Q: What does r2SCAN+rVV10 give for W_2 supported on β-Si3N4 (10-10) with 4.5 NH2 per nm² and 4.5 NH per nm² (most stable structure located, not reacted with the substrate) (remark: this method missed its lab check; may include a change of the surface itself)?
A: The ΔE per atom relative to bulk metal is 5.32 eV and the mean adsorption energy per atom relative to free atoms (positive = exothermic) is 3.03 eV.

Q: What does TASK on r2SCAN geometries give for Tl-substituted SiGe (F-43m, 1.56% Tl occupancy on the Ge site, 3.7×10²⁰ cm⁻³) (ordered-alloy model without spin-orbit coupling, periodic arrangement of neutral dopant atoms, undoped bulk r2SCAN cell dimensions) (remark: not checked against measurements)?
A: The Fermi level position below the valence band maximum is 0.202 eV and the EC − EF is 1.191 eV.

Q: What does r2SCAN+rVV10 give for the etch step (*Si)2SiF2 + F2(g) → (*Si)SiF3 + *SiF (F2 breaking the Si-Si back bond; once the site has reacted with 1 HF) on Si(111) whose top-layer Si atoms each carry one H (1.15 nm² surface cell) (remark: not checked against measurements; a ligand bridges two atoms, which the equation doesn't show; other bonds change too)?
A: The energy of the product relative to the separated reactants is -5.92 eV.

Task: estimate the ωB97M-V/SMD//B3LYP-D4 result for the fourth transition state in the aqueous cleavage of the Ge-O bond of GeCl3-OGeH3 (a cluster model of GeO2) by H2O2 (keeping its O-O bond) (3 further explicit waters, etchant at 1 mol/L, associative path; at this point: Ge-O forms).
Answer: Wiberg bond order (WBO) of the germanium–oxygen bond to the leaving group 0.46, partial charge on the central Ge from IAO population analysis 1.26 e, leaving O atom charge (IAO) -0.76 e and Ge-O Wiberg bond order (forming bond) 0.05